DFT results

compound & symmetry & case & theory & result & observed \\
\hline
hexagonal La$_{3}$Y$_{2}$Sn$_{3}$ & P6$_{3}$/mcm & cadmium-for-tin substitution (Cd$_{Sn}$), 1/12 substitution & GGA-PBEsol & density of states within about 0.4 eV of the Fermi energy 1.081 states/eV per atom & - \\
monoclinic ordered Ga$_{0.6}$Al$_{0.4}$Sb & C2 & (100) slab, 14.5 Å slab & HISS & calculated VBM–CBM gap 0.96 eV & Ga0.6Al0.4Sb (alloy, F-43m): band gap = 1.16 eV (300 K, cast ingot, p-type 8.6e17 to 2.8e18 cm-3, optical) \\
alpha-quartz GeO2 & P3121 & Mn substituting for Ge, 1 in 9 & r²SCAN & substitution energy 1.01 eV & - \\
orthorhombic NbMoS$_{2}$Se$_{2}$ & Imm2 & iodine-for-sulfur substitution (I$_{S}$) (next to 3 Nb), with 12.5% iodine & r2SCAN+rVV10 & density of states within about 0.4 eV of the Fermi energy 0.275 states/eV per atom & - \\